## Fe-Pd-Ag compound Fe2Pd3Ag (space group P4/mmm)
r²SCAN results
plasma frequency: 6.34 eV
v_F,rms: 5.64 ×10⁵ m/s
ρ_0λ product: 8.79 ×10⁻¹⁶ Ω m²
lowest plasma frequency ω_p: 5.99 eV
plasma frequency along the direction where it is highest: 6.50 eV
ρ_0λ along the best axis: 7.64 ×10⁻¹⁶ Ω m²

## CsCeCoS3 (space group Cmcm)
r2SCAN+rVV10 results
plasma frequency: 0.60 eV
v_F,rms: 1.04 ×10⁵ m/s
ρ_0λ product: 147 ×10⁻¹⁶ Ω m²
lowest plasma frequency ω_p: 0.07 eV
plasma frequency along the direction where it is highest: 0.97 eV
ρ_0λ along the best axis: 55.9 ×10⁻¹⁶ Ω m²

## BaCaGa (space group I4mm)
r²SCAN results
plasma frequency: 2.27 eV
v_F,rms: 5.07 ×10⁵ m/s
ρ_0λ product: 51.8 ×10⁻¹⁶ Ω m²
lowest plasma frequency ω_p: 1.93 eV
plasma frequency along the direction where it is highest: 2.42 eV
ρ_0λ along the best axis: 45.0 ×10⁻¹⁶ Ω m²

## ClCu3Se2 (space group Cc)
r²SCAN results
plasma frequency: 2.60 eV
v_F,rms: 2.87 ×10⁵ m/s
ρ_0λ product: 22.6 ×10⁻¹⁶ Ω m²
lowest plasma frequency ω_p: 2.43 eV
plasma frequency along the direction where it is highest: 2.75 eV
ρ_0λ along the best axis: 20.7 ×10⁻¹⁶ Ω m²

## MnNi3Ga (space group C2/c)
r²SCAN results
plasma frequency: 3.62 eV
v_F,rms: 3.35 ×10⁵ m/s
ρ_0λ product: 13.3 ×10⁻¹⁶ Ω m²
lowest plasma frequency ω_p: 1.99 eV
plasma frequency along the direction where it is highest: 4.63 eV
ρ_0λ along the best axis: 8.77 ×10⁻¹⁶ Ω m²

## Rh-Ir-Zn compound Rh5Ir2Zn (space group I4/mmm)
r²SCAN results
plasma frequency: 5.29 eV
v_F,rms: 3.73 ×10⁵ m/s
ρ_0λ product: 7.18 ×10⁻¹⁶ Ω m²
lowest plasma frequency ω_p: 4.61 eV
plasma frequency along the direction where it is highest: 5.60 eV
ρ_0λ along the best axis: 6.51 ×10⁻¹⁶ Ω m²

## BiSb2Te3 (space group P-3m1)
r2SCAN+rVV10 results
plasma frequency: 0.37 eV
v_F,rms: 3.40 ×10⁵ m/s
lowest plasma frequency ω_p: 0.22 eV
plasma frequency along the direction where it is highest: 0.42 eV

## Sr4FeSnO8 (space group P4/mmm)
r2SCAN+U results
plasma frequency: 1.59 eV
v_F,rms: 5.69 ×10⁵ m/s
ρ_0λ product: 114 ×10⁻¹⁶ Ω m²
lowest plasma frequency ω_p: 0.02 eV
plasma frequency along the direction where it is highest: 1.94 eV
ρ_0λ along the best axis: 76.1 ×10⁻¹⁶ Ω m²

## RhIrGe2 (space group P21/m)
r²SCAN results
plasma frequency: 4.61 eV
v_F,rms: 5.15 ×10⁵ m/s
ρ_0λ product: 12.6 ×10⁻¹⁶ Ω m²
lowest plasma frequency ω_p: 2.89 eV
plasma frequency along the direction where it is highest: 6.26 eV
ρ_0λ along the best axis: 7.52 ×10⁻¹⁶ Ω m²

## Pd-Pt-Zn compound Pd2Pt2Zn (space group Immm)
r²SCAN results
plasma frequency: 4.75 eV
v_F,rms: 3.51 ×10⁵ m/s
ρ_0λ product: 9.90 ×10⁻¹⁶ Ω m²
lowest plasma frequency ω_p: 2.83 eV
plasma frequency along the direction where it is highest: 6.38 eV
ρ_0λ along the best axis: 5.55 ×10⁻¹⁶ Ω m²

## Ba2MoN3 (space group Cmce)
r²SCAN results
plasma frequency: 2.11 eV
v_F,rms: 2.96 ×10⁵ m/s
ρ_0λ product: 35.5 ×10⁻¹⁶ Ω m²
lowest plasma frequency ω_p: 1.09 eV
plasma frequency along the direction where it is highest: 3.29 eV
ρ_0λ along the best axis: 15.5 ×10⁻¹⁶ Ω m²

## Mn-Fe-Co compound MnFe6Co (space group R-3m)
r²SCAN results
plasma frequency: 4.87 eV
v_F,rms: 5.10 ×10⁵ m/s
ρ_0λ product: 14.5 ×10⁻¹⁶ Ω m²
lowest plasma frequency ω_p: 4.71 eV
plasma frequency along the direction where it is highest: 5.18 eV
ρ_0λ along the best axis: 13.9 ×10⁻¹⁶ Ω m²

## Y5BiP4 (space group R-3m)
r²SCAN results
plasma frequency: 2.49 eV
v_F,rms: 5.86 ×10⁵ m/s
ρ_0λ product: 47.7 ×10⁻¹⁶ Ω m²
lowest plasma frequency ω_p: 0.66 eV
plasma frequency along the direction where it is highest: 3.02 eV
ρ_0λ along the best axis: 32.7 ×10⁻¹⁶ Ω m²

## Ba-Mg-Pd compound BaMgPd2 (space group R-3m)
r²SCAN results
plasma frequency: 4.20 eV
v_F,rms: 6.66 ×10⁵ m/s
ρ_0λ product: 19.4 ×10⁻¹⁶ Ω m²
lowest plasma frequency ω_p: 2.98 eV
plasma frequency along the direction where it is highest: 4.70 eV
ρ_0λ along the best axis: 16.0 ×10⁻¹⁶ Ω m²

## Hf-Rh-Ir compound Hf6RhIr5 (space group C2/m)
r²SCAN results
plasma frequency: 3.39 eV
v_F,rms: 4.85 ×10⁵ m/s
ρ_0λ product: 22.1 ×10⁻¹⁶ Ω m²
lowest plasma frequency ω_p: 2.33 eV
plasma frequency along the direction where it is highest: 4.00 eV
ρ_0λ along the best axis: 15.4 ×10⁻¹⁶ Ω m²

## AsSe2Sn4Te (space group P2/m)
r2SCAN+rVV10 results
plasma frequency: 4.18 eV
v_F,rms: 7.60 ×10⁵ m/s
ρ_0λ product: 22.7 ×10⁻¹⁶ Ω m²
lowest plasma frequency ω_p: 3.84 eV
plasma frequency along the direction where it is highest: 4.37 eV
ρ_0λ along the best axis: 20.4 ×10⁻¹⁶ Ω m²